Computed values

r2SCAN predicts that Y2PtGa [P4/mmm] has an unscreened plasma frequency of 4.30 eV, a Fermi-surface rms average of v_F of 5.98 ×10⁵ m/s, a ρ_0 × λ of 16.9 ×10⁻¹⁶ Ω m², a lowest free-carrier plasma energy of 3.52 eV, a plasma frequency along the direction where it is highest of 4.64 eV and a ρλ along the most favorable axis of 14.6 ×10⁻¹⁶ Ω m².
r2SCAN predicts that Ni6GaGe (nickel gallium germanide) [Fm-3m, cubic] has an unscreened Drude plasma energy of 2.88 eV, an energy of the lowest plasmon mode of 18.06 eV, a plasmonic quality factor −ε_1/ε_2 at 633 nm of 0.47, an α_s (opaque sample) of 33 %, a daylight transmission at 10 nm thickness of 19 % and a mean ε2 over 800–2500 nm (interband only, no Drude term) of 62.